## Mg2Nb2O7 [P-1, triclinic], neutral Nb interstitial, supercell size: 44 atoms
AM05 results
total magnetization of the cell: 1 Bohr magnetons
highest spin moment of any atom: 0.501 Bohr magnetons

## In2GaAsSb2 [I-4m2, tetragonal], neutral vacant Sb site, supercell size: 30 atoms
DFT (r2SCAN) results
calculated largest gap near EF: 0.630 eV
calculated gap between the highest occupied and lowest unoccupied levels: 0.000 eV

## WRh5 [P-62m], (10-10) surface, 16.3 Å film
r2SCAN+D3(BJ)-ATM+SOC results
calculated band gap: 0.00 eV

## Mg2Ga [P31c, trigonal]
DFT-LDA results
electronic density of states near the Fermi level (within about 0.4 eV): 0.343 states/eV per atom

## γ-MoC [P-6m2], Na substituting for Mo, 1 in 18
DFT (PBEsol) results
electronic density of states near the Fermi level (within about 0.4 eV): 0.320 states/eV per atom

## Pd9CuIn2 [P4/mmm, tetragonal], neutral Cu on the Pd site (site 2 of 4), supercell size: 24 atoms
DFT (PBEsol) results
electronic density of states near the Fermi level (within about 0.4 eV): 0.783 states/eV per atom

## PdNi4In [F-43m], Al substituting for In, 1 in 4
DFT (PBEsol) results
substitution energy: -0.65 eV

## La3AuZn2(1 1 0) [P4/mmm, tetragonal], 7.9 Å thick
DFT (r2SCAN) results
WF: 3.08 eV

## Au2SnSb [R-3m, rhombohedral]
DFT-LDA results
electronic density of states near the Fermi level (within about 0.2 eV): 0.470 states/eV per atom
Fermi-surface average of vF: 10.01 10⁵ m/s

## InGaWO6 [P-42_1m, tetragonal], neutral vacant O site (next to 2 In and 1 W), supercell size: 36 atoms
HISS results
calculated largest gap near EF: 2.313 eV
calculated gap between the highest occupied and lowest unoccupied levels: 2.313 eV

## Ca4FeO5(1 1 0) [I4/m, tetragonal], 10.4 Å thick
HISS results
remark: doubtful: the result may have an error that comes from the set-up or the analysis
highest spin moment of any atom: 3.522 Bohr magnetons

## MnPdCu4 [F-43m, cubic], substitutional Mg on the Mn site, on 1 of 4 sublattice sites
DFT-LDA results
remark: doubtful: it includes the strain energy of another functional's geometry
substitution energy: -1.73 eV